First-principles data

r2SCAN meta-GGA predicts that tungsten silicide (I4/mmm) (C11b structure, under a constant hydrostatic pressure of 8 GPa, in tension along [100], other stresses relaxed, stress and strain counted from the hydrostatic state) (remark: past the first instability in r2SCAN) has a lateral strain in the [010] direction at 15% elongation of -4.0 %, a lateral strain in the [010] direction at 16.2% elongation of -4.7 % and a lateral strain in the [010] direction at 17.5% elongation of -6.1 %.
r2SCAN meta-GGA gives an ordered alloy formed by replacing 1 out of every 16 Si atoms with Ti in elemental silicon (Fd3̄m) (neutral Si15Ti cell of symmetry F-43m, in tension along [111], other stresses relaxed) a lateral strain in the [11̄0] direction at 1% elongation of -0.2 %, a lateral strain in the [11̄0] direction at 2.5% elongation of -0.6 %, a lateral strain in the [11̄0] direction at 5% elongation of -1.1 %, a lateral strain in the [11̄0] direction at 7.5% elongation of -1.6 %, a lateral strain in the [11̄0] direction at 10% elongation of -2.1 % and a lateral strain in the [11̄0] direction at 12.5% elongation of -2.5 %.
r2SCAN meta-GGA gives gallium monoarsenide (F4̄3m) (in compression along [110], other stresses relaxed) a strain perpendicular to both the compression axis and [001] at 12% axial shortening of 0.4 % and a strain perpendicular to both the compression axis and [001] at 14% axial shortening of 0.7 %.
r2SCAN meta-GGA gives SiO2 (P3121) (α-quartz structure, in tension along [10-11], other stresses relaxed) (remark: the indices depend on the axes' setting, which may be turned 180° about c from the usual one) a transverse strain perpendicular to the loading direction and to [1̄21̄0] at 1% tensile strain of -0.1 %, a transverse strain perpendicular to the loading direction and to [1̄21̄0] at 2.5% tensile strain of -0.2 %, a transverse strain perpendicular to the loading direction and to [1̄21̄0] at 5% tensile strain of -0.5 %, a transverse strain perpendicular to the loading direction and to [1̄21̄0] at 7.5% tensile strain of -1.5 %, a transverse strain perpendicular to the loading direction and to [1̄21̄0] at 8.8% tensile strain of -2.1 % and a transverse strain perpendicular to the loading direction and to [1̄21̄0] at 10% tensile strain of -2.6 %.